Crystal & Space group & Theory & Remark & Highest Γ-point phonon frequency [cm^-1] \\
\hline
KCu3Se2 & P-3m1 & r²SCAN+rVV10 & without LO-TO splitting & 343 \\